Calculated properties

CdZnSi$_2$As$_4$ (I$\bar{4}$, No. 82) by r2SCAN+rVV10 → density 4.93 g cm⁻³, energy relative to competing phases 11 meV atom⁻¹, cohesive energy E$_c$ 3.33 eV/atom
double perovskite Sr$_2$CoTeO$_6$ by r2SCAN+U → density 6.02 g cm⁻³, energy relative to competing phases -42 meV atom⁻¹
BiS$_2$ (C2/m, No. 12) by r2SCAN+rVV10 → density 6.29 g cm⁻³, energy relative to competing phases 11 meV atom⁻¹, cohesive energy E$_c$ 3.27 eV/atom
NiV2O6 (P-1) by r2SCAN+U+rVV10 → density 4.42 g cm⁻³, energy relative to competing phases -9 meV atom⁻¹